Task: estimate the r²SCAN result for Ba4In3Ge (space group Pmm2).
Answer: heat of formation -0.59 eV/atom

Q: What does r²SCAN give for HfGaAl2 (space group I4/mmm)?
A: The heat of formation is -0.45 eV/atom.

Q: What does r²SCAN give for tristrontium dinitride (Sr3N2) (space group Ia-3)?
A: The heat of formation is -0.66 eV/atom.
When Sr3N2 (phase not stated) is measured, the formation enthalpy is -382.4 kJ/mol (298 K).

Task: estimate the r²SCAN result for Nb3MoS6 (space group P6322).
Answer: heat of formation -1.20 eV/atom